Calculated properties

Ag5Cu2Al5 (P3m1), on the lattice of Ag5Cu2In5 / rev-vdW-DF2 (remark: doubtful: a control may not isolate what it is meant to, or may not be quite as described) / density of states within about 0.4 eV of the Fermi level: 0.362 states/eV per atom
Cu2AsCl (P-6m2), at 8 GPa / r²SCAN+D3(BJ) / density of states within about 0.4 eV of the Fermi level: 0.251 states/eV per atom
Hf3TiW8 (R3m), -1.6% uniaxial strain along [0001] / PBEsol / density of states within about 0.4 eV of the Fermi level: 0.475 states/eV per atom / energy relative to the unstrained cell: 4.166 meV/atom / uniaxial stress, positive in tension: -4.575 GPa
Y2C3 (I-43d), +2.25% biaxial strain in the (001) plane, other dimensions held / PBEsol / density of states within about 0.4 eV of the Fermi level: 0.364 states/eV per atom / energy relative to the unstrained cell: 12.28 meV/atom / mean in-plane stress, positive in tension: 6.617 GPa
indium vanadium selenide InVSe4 (Pmn2_1), -1.6% biaxial strain in the (001) plane / LDA (remark: doubtful: the average over energy may be far from the value at the Fermi level itself, and can even change the other way) / density of states within about 0.4 eV of the Fermi level: 0.549 states/eV per atom
MnNi3Al2 (I4/mmm), I4/mmm order with 56% unlike pairs / LAK / density of states within about 0.4 eV of the Fermi level: 0.501 states/eV per atom / spin polarisation near the Fermi level: -34.06 % / largest spin moment on one atom: 3.784 μB
La4PdNiO8 (C2/m) / r²SCAN+rVV10 (remark: not the ground state) / density of states within about 0.4 eV of the Fermi level: 0.061 states/eV per atom / spin polarisation near the Fermi level: 12.19 % / largest spin moment on one atom: 1.549 μB
niobium tungsten oxide NbW3O8 (Cm), on the lattice of NbV3O8 / PBEsol (remark: doubtful: a control may not isolate what it is meant to, or may not be quite as described) / density of states within about 0.4 eV of the Fermi level: 0.396 states/eV per atom
magnesium aluminum boride MgAl3B8 (Pmmm) / r2SCAN (remark: doubtful) / density of states within about 0.4 eV of the Fermi level: 0.094 states/eV per atom
ReTiMo2Te8 (Pmm2) / optB86b-vdW / density of states within about 0.4 eV of the Fermi level: 0.609 states/eV per atom / spin polarisation near the Fermi level: 1.41 % / largest spin moment on one atom: 0.128 μB
ordered W0.25Mo0.75Se0.25Te1.75 (Pm) / PBE+D3(BJ) / density of states within about 0.4 eV of the Fermi level: 0.344 states/eV per atom
NiCo2S4 (Fd-3m) / LDA (VWN) / density of states within about 0.4 eV of the Fermi level: 0.520 states/eV per atom
ordered TiSi0.875Ge0.125 (P2/m), +2.4% uniaxial strain along [100], other dimensions held / vdW-DF-C09 / density of states within about 0.4 eV of the Fermi level: 0.633 states/eV per atom
MgMnZnN3 (Cc), no spin / optB88-vdW (remark: doubtful) / density of states within about 0.4 eV of the Fermi level: 0.600 states/eV per atom
hafnium titanium vanadium nitride HfTiVN3 (P3m1) / TPSS / density of states within about 0.4 eV of the Fermi level: 0.523 states/eV per atom
titanium niobium tungsten carbide TiNb5W2C4 (Pm), +0.8% uniaxial strain along [001] / AM05 / density of states within about 0.4 eV of the Fermi level: 0.430 states/eV per atom / energy relative to the unstrained cell: 0.918 meV/atom / uniaxial stress, positive in tension: 2.940 GPa
ordered Hf0.5Zr0.5N (Fdd2) / rSCAN / density of states within about 0.4 eV of the Fermi level: 0.239 states/eV per atom
magnesium manganese oxide Mg3Mn4O7 (Immm), -2.4% biaxial strain in the (100) plane / revTPSS / density of states within about 0.4 eV of the Fermi level: 0.203 states/eV per atom / spin polarisation near the Fermi level: 16.00 % / largest spin moment on one atom: 4.296 μB / mean in-plane stress, positive in tension: -6.672 GPa
strontium lanthanum gold silicide SrLaAuSi3 (Amm2) / r2SCAN (remark: doubtful) / density of states within about 0.4 eV of the Fermi level: 0.365 states/eV per atom
Co3NiSi8 (R-3m), +2% biaxial strain in the (10-10) plane / PBE / density of states within about 0.4 eV of the Fermi level: 0.291 states/eV per atom / energy relative to the unstrained cell: 8.605 meV/atom / mean in-plane stress, positive in tension: 5.256 GPa
ordered Hf0.25Ti0.75Si (P2_1/m), +3% biaxial strain in the (001) plane, other dimensions held / r²SCAN+rVV10 / density of states within about 0.4 eV of the Fermi level: 0.403 states/eV per atom
Ti8CN3 (C222) / r2SCAN / density of states within about 0.4 eV of the Fermi level: 0.472 states/eV per atom
ordered Ta0.5Nb0.5SSe (P3m1) / PBE (remark: doubtful) / density of states within about 0.4 eV of the Fermi level: 0.667 states/eV per atom
TaNb3W4Mo4 (Cm), +1.5% uniaxial strain along [100] / PBE (remark: doubtful: the k-mesh, or the interpolation on it, may be too coarse) / density of states within about 0.4 eV of the Fermi level: 0.575 states/eV per atom
niobium hafnium oxide NbHf3O8 (C222), +2.4% uniaxial strain along [100] / PBEsol / density of states within about 0.4 eV of the Fermi level: 0.326 states/eV per atom / energy relative to the unstrained cell: 2.513 meV/atom / uniaxial stress, positive in tension: 2.701 GPa
Ni7Si4 (P-6m2), -0.5% biaxial strain in the (0001) plane / PBEsol / density of states within about 0.4 eV of the Fermi level: 0.472 states/eV per atom / energy relative to the unstrained cell: 0.946 meV/atom / mean in-plane stress, positive in tension: -2.481 GPa
hafnium niobium vanadium nitride HfNb2V3N6 (P3m1), +2% uniaxial strain along [11-20], other dimensions held / PBEsol / density of states within about 0.4 eV of the Fermi level: 0.417 states/eV per atom
ordered TiSi0.625Ge0.375 (C2/m), -3% biaxial strain in the (100) plane / WC (remark: doubtful: the average over energy may be far from the value at the Fermi level itself, and can even change the other way) / density of states within about 0.4 eV of the Fermi level: 0.552 states/eV per atom
ordered Ta0.25Nb0.75N (C2), C2 order with 38% unlike pairs / SCAN / density of states within about 0.4 eV of the Fermi level: 0.091 states/eV per atom
scandium iron carbide Sc2Fe17C3 (R-3m), -1.2% uniaxial strain along [0001] / PBEsol / density of states within about 0.4 eV of the Fermi level: 1.078 states/eV per atom / spin polarisation near the Fermi level: -5.55 % / largest spin moment on one atom: 2.312 μB / energy relative to the unstrained cell: 1.448 meV/atom / uniaxial stress, positive in tension: -3.430 GPa
CrTiCN (Pmmm), +1.5% shear strain between [010] and [001] / PBE / density of states within about 0.4 eV of the Fermi level: 0.211 states/eV per atom / largest spin moment on one atom: 2.242 μB / energy relative to the unstrained cell: 1.203 meV/atom / shear stress: 2.722 GPa
RuCo4Si10 (Immm), -0.75% biaxial strain in the (001) plane / r2SCAN / density of states within about 0.4 eV of the Fermi level: 0.386 states/eV per atom